r²SCAN predicts that CdZn2As2 (110) in #142 has an E_surf of 0.52 J/m^2.
r²SCAN gives Cu2Nb4O11 in Cc a calculated electronic band gap of 1.17 eV.
r2SCAN with independent particles and HSE06's gap, where absorption reaches 1 per μm predicts that LuNbO3 in #38 (remark: by direct transitions alone, 0.04 eV above the indirect gap) has a photon energy at which the absorption coefficient reaches 1 μm⁻¹ of 2.25 eV.
HSE gives MgAl2As2Se in #31 a calculated electronic band gap of 2.24 eV.
r2SCAN+rVV10 gives Y4N3Br in #156 (remark: the magnetic order is undecided) a net magnetic moment μ of 0.08 μ_B/atom.
r²SCAN gives VCo3 in #221 a maximum local magnetic moment of 1.13 Bohr magnetons, a magnetization of 0.50 T and an absolute DOS spin polarization at E_F of 93 %.
HSE predicts that B4AsP3 in P-43m has a calculated minimum direct energy gap of 1.90 eV, a calculated band gap with SOC of 1.85 eV, a mass per unit volume of 3.64 g/cc and an E_compound − E_competing phases of 18 meV per atom.
r²SCAN predicts that the (10-14) surface of Hf2B2C in P63/mmc has a workfunction of 3.85 eV.